Simulation summary

Boltzmann equation in r2SCAN, with Rb's mass set to 2 predicts that RbSbTeO6 (Imma) (temperature: 300, mass of: Rb, mass: 2.0) has a relative coherence contribution to the lattice thermal conductivity at 300 K (BTE, r2SCAN, one element's mass changed) of 6.93 %, a four-phonon contribution to the total scattering rate of heat-carrying phonons at 300 K with one element's mass modified (BTE, r2SCAN) of 13.2 %, a mean free path above which phonons carry half of the heat at 300 K (Boltzmann transport equation, r²SCAN, altered mass for one element) of 46.5 nm, a r2SCAN phonon thermal conductivity in the a direction at 300 K from Boltzmann transport theory with one element's mass artificially altered of 9.90 W/m-K, a κ_l,b (300 K, BTE, r2SCAN, mass substitution on one element) of 6.52 W/m-K and a r²SCAN Boltzmann transport lattice thermal conductivity κ_lat along c at 300 K with an artificial mass for one element of 5.59 W/m-K.
HSE06 predicts that AgZnGaTe3 (C2221) has a calculated minimum direct energy gap of 1.39 eV.